Calculated properties

AgAuIn2Te4 in I-42m
functional: AM05
remark: doubtful: it includes the strain energy of another functional's geometry
ΔH_f: -0.20 eV per atom

CdPb3SSe3 in Amm2, atomic ordering with Pm symmetry
functional: DFT (r2SCAN)
median energy of optical excitations: 3.210 eV
relative energy E_rel (reference: Amm2 ordering): -6.816 meV/atom